Calculated properties

[r2SCAN with spin-orbit coupling] Ba2Rb2Te3 (space group I2_13): r²SCAN spin-splitting energy ΔE at the VBM = 1 meV, CBM spin splitting (r2SCAN) = 1 meV, valley splitting energy at the top of the valence band with the r2SCAN meta-GGA = 0.000 meV
[r2SCAN with spin-orbit coupling] BiBO3 (bismuth orthoborate) (space group P2_1/c): r²SCAN spin-splitting energy ΔE at the VBM = 0.000 meV, Rashba spin-orbit coupling strength at the top of the valence band in r2SCAN = 0.00 eV Å, CBM spin splitting (r2SCAN) = 0.000 meV, αR (CBM, r2SCAN) = 0.00 eV Å, valley splitting energy at the top of the valence band with the r2SCAN meta-GGA = 0.000 meV
[r2SCAN with spin-orbit coupling] ordered Rb0.25K0.75Se (space group C2): r²SCAN spin-splitting energy ΔE at the VBM = 6 meV, Rashba spin-orbit coupling strength at the top of the valence band in r2SCAN = 0.10 eV Å, proportion of spin along one axis at the top of the valence band (r2SCAN meta-GGA) = 100 %, r2SCAN overall share of valence-band-edge spins along a single axis = 99 %, CBM spin splitting (r2SCAN) = 0.000 meV
[r2SCAN with spin-orbit coupling] Cd4BeTe5 (space group Imm2): r²SCAN spin-splitting energy ΔE at the VBM = 2 meV, Rashba spin-orbit coupling strength at the top of the valence band in r2SCAN = 0.28 eV Å, proportion of spin along one axis at the top of the valence band (r2SCAN meta-GGA) = 95 %, r2SCAN overall share of valence-band-edge spins along a single axis = 92 %, CBM spin splitting (r2SCAN) = 0.000 meV